Simulation summary

The (010) surface of BiSbSTe2 (Pm, No. 6) (6.3 Å slab) was studied in PBEsol (remark: doubtful), where its work function equals 4.83 eV.
Within PBEsol, InGaAl3As5 (Imm2, No. 44) is found to have an energy of formation of -0.35 eV per atom.
SnCN2H5IBr2 (Pm, No. 6) was studied in PET-MAD-S 1.6 (machine-learned potential), where its volume equals 19.7 Å³ per atom.
Al4GeO8 (C2/m) was studied in PBE, where its shortest distance between two atoms equals 1.760 Å.
Within PBE, a Mo-on-Ti substitution in ZrTi2N3 (P-3m1, No. 164) (site fraction 1/8) is found to have a substitution energy of 2.89 eV.
Within PBE+D3(BJ), a 2D form of In4TeSe2S (Pm, No. 6) (1L) is found to have a mean electron mass of 0.20 electron masses.
Within EAM (force field), the (11-20) surface of PtAu (P-6m2, No. 187) (5.6 Å slab) is found to have a surface energy of 1.57 J/m².
Within HSE06, the (11-20) surface of LiCuClBr (P3m1, No. 156) (5.8 Å slab) is found to have a calculated smallest direct gap of 4.305 eV.